Computed values

Formula & Space group & Case & Method & Remark & Result \\
\hline
tungsten (W) & Im-3m & ordered alloy formed by replacing 1 out of every 16 W atoms with Hf, neutral W$_{15}$Hf supercell, space group Pm-3m, uniaxial tension along [100], transverse stresses relaxed & r²SCAN & - & strain energy (at 1% tensile strain) 2.1 meV/atom; strain energy (at 2.5% tensile strain) 12.7 meV/atom; strain energy (at 5% tensile strain) 47.1 meV/atom; strain energy (at 7.5% tensile strain) 97.4 meV/atom; strain energy (at 10% tensile strain) 158.8 meV/atom; strain energy (at 12.5% tensile strain) 227.3 meV/atom \\
niobium nitride (NbN) & Fm-3m & under uniaxial strain perpendicular to (111), in-plane lattice parameters fixed & r²SCAN & in r2SCAN the structure is unstable, or nearly so, even before it's strained & strain energy (at 54% tensile strain) 2103.7 meV/atom; strain energy (at 57% tensile strain) 2274.5 meV/atom; strain energy (at 60% tensile strain) 2443.2 meV/atom \\
zirconium carbide (ZrC) & Fm-3m & tensile axis ∥ [111], all other σ$_{ij}$ = 0 & r²SCAN & - & strain energy (at 1% tensile strain) 1.6 meV/atom; strain energy (at 2.5% tensile strain) 10.1 meV/atom; strain energy (at 5% tensile strain) 40.1 meV/atom; strain energy (at 7.5% tensile strain) 89.2 meV/atom; strain energy (at 10% tensile strain) 156.2 meV/atom; strain energy (at 12.5% tensile strain) 239.4 meV/atom \\
titanium disilicide (TiSi$_2$) & Cmcm & C49 structure with a < c < b, stretched along [010] under uniaxial stress & r²SCAN & - & strain energy (at 15% tensile strain) 129.6 meV/atom; strain energy (at 17.5% tensile strain) 169.1 meV/atom; strain energy (at 20% tensile strain) 211.6 meV/atom; strain energy (at 22.5% tensile strain) 256.5 meV/atom; strain energy (at 23.8% tensile strain) 279.9 meV/atom; strain energy (at 25% tensile strain) 302.0 meV/atom \\
vanadium nitride (VN) & Fm-3m & tensile axis ∥ [111], all other σ$_{ij}$ = 0 & r²SCAN & in r2SCAN the structure is unstable, or nearly so, even before it's strained & strain energy (at 30% tensile strain) 655.3 meV/atom; strain energy (at 32.5% tensile strain) 760.4 meV/atom; strain energy (at 35% tensile strain) 871.3 meV/atom; strain energy (at 37.5% tensile strain) 987.5 meV/atom; strain energy (at 40% tensile strain) 1108.4 meV/atom; strain energy (at 42.5% tensile strain) 1232.8 meV/atom \\
GeTe & R3m & polar rhombohedral structure, in tension along [10-1-1], other stresses relaxed & r²SCAN & - & strain energy (at 7.5% tensile strain) 12.7 meV/atom; strain energy (at 8.8% tensile strain) 16.0 meV/atom; strain energy (at 10% tensile strain) 19.3 meV/atom; strain energy (at 12.5% tensile strain) 25.8 meV/atom \\
niobium (Nb) & Im-3m & tensile axis ∥ [111], all other σ$_{ij}$ = 0 & r²SCAN & - & strain energy (at 25% tensile strain) 252.4 meV/atom; strain energy (at 27.5% tensile strain) 310.5 meV/atom \\
Al$_3$Ni$_2$ & P-3m1 & D5₁₃ structure, uniaxial tension along [2-1-10], all other stress components relaxed & r²SCAN & past the first instability in r2SCAN & strain energy (at 17.5% tensile strain) 227.9 meV/atom; strain energy (at 20% tensile strain) 281.2 meV/atom; strain energy (at 22.5% tensile strain) 335.4 meV/atom; strain energy (at 25% tensile strain) 389.4 meV/atom; strain energy (at 27.5% tensile strain) 442.4 meV/atom \\